## InSbTe3, neutral Te vacancy (next to 3 In and 3 Sb) in a sheet, 20-atom cell
r2SCAN results
remark: doubtful
vacuum work function: 4.42 eV